Compound; Case; Method; Remark; Nearest-neighbour Ar–Ge distance, charge state +2 [angstrom]
argutite (germanium dioxide); Ar interstitial defect; DFT-r2SCAN; the guest may have taken a host atom's site; 2.25